formula	symmetry	case	method	remark	result
Pb2HfRuO6	Fm-3m	-	SCAN	doubtful: the run may have ended in a false, metastable or unconverged electronic or spin state	net magnetization 0.00 μB per atom
Ga6N5P	P3m1, no. 156	-	PET-OMat-S (machine-learned potential)	-	bulk modulus B0 135 GPa
La2RuScO6	P4/mmm	-	PBE	doubtful: it includes the strain energy of another functional's geometry	ΔHf -2.67 eV per atom
V2O5	Pbam, no. 55	P = 10 GPa	PW91	-	directionally averaged hole effective mass (harmonic mean) 1.133 mₑ